Compound  Space group  System  Functional  Result
PbCdZn₂Se₄  I4̄  (1 0 0) slab, film 15.3 angstroms in thickness  DFT (PBEsol)  ionization potential 5.23 eV
RuAsSe  P21/c  (110) surface, 8.2 Å film  hybrid DFT (HSE06)  computed smallest direct gap 0.851 eV